First-principles data

| compound | space group | case | functional | remark | result |
|---|---|---|---|---|---|
| NiCu₅Al₄ | P3m1 | Sn_Al defect (site 1 of 4), 25% Sn-doped | HSE06 | doubtful: the cells may be in different spin or electronic states, so their differences needn't come from the stated change | density of states within about 0.4 eV of the Fermi level 0.285 states/eV per atom |
| CdBeHg₂Te₄ | I-42m | - | PBEsol | - | volume 30.8 Å³/atom |
| HfTi₄C₂N₃ | R3m | S_C defect (next to 6 Ti), substitution level 1/8 | r²SCAN+SOC | doubtful: it includes the strain energy of another functional's geometry | substitution energy 0.44 eV |
| HfPd₅Zn | P4/mmm | v_Hf⁰ defect, 28-atom host supercell | r2SCAN | - | mean outward shift of the defect site's first shell of neighbours -0.046 Å; largest shift of a host atom 0.097 Å |
| U₂Ni₂Sn (100) surface | P4/mbm | t_film = 6.7 Å | HSE06 | - | density of states within about 0.2 eV of the Fermi level 0.315 states/eV per atom; spin polarisation near the Fermi level 14.61 %; largest spin moment on one atom 1.545 μB |
| AgInTe₂ | I-42d | Fe_In defect, substitution level 1/10 | HSE06 | - | substitution energy 1.07 eV |
| Hf₂CuGa₂ (100) surface | P4/mbm | t_film = 12.7 Å | r2SCAN | - | work function 4.10 eV |
| Sc₄BiSb₂ | I-42d | v_Sb⁰ defect, 28-atom supercell, referenced to the pure elements | r2SCAN | - | formation energy 3.86 eV |
| CuPS₃ | P4₂/mnm | Te_S defect (2-fold site), substitution level 1/24 | r2SCAN | - | lattice constant a 5.342 Å; lattice constant c 15.00 Å; mean distance from the doped site to its 2 nearest neighbours 2.492 Å; change in volume per atom 1.490 % |
| WAl₅ | P6₃22 | Y_W defect, substitution level 1/8 | PBEsol | doubtful | substitution energy 1.14 eV |
| MgZrO₃ | I4/mcm | - | HSE06 | - | volume 12.4 Å³/atom |
| La₂Cu₃Al | P6₃/mmc | - | PBEsol | without LO-TO splitting | highest zone-center phonon frequency 284 cm-1 |
| YZr₃N₄ | Pm-3m | v_N⁰ defect (next to 6 Zr), 32-atom host supercell | r2SCAN | - | density of states within about 0.4 eV of the Fermi level 0.306 states/eV per atom |
| BaSr₂Ga₂Al₃ | P6₃/mmc | Tl_Ga defect, substitution level 1/8 | optB88-vdW | - | density of states within about 0.4 eV of the Fermi level 0.443 states/eV per atom |
| Co₂WSiGe | Cmcm | - | HSE06 | - | formation energy 0.28 eV/atom |
| CaIn₂Ge₂ (11-20) surface | P-3m1 | t_film = 8.9 Å | r2SCAN | - | computed band gap 0.00 eV |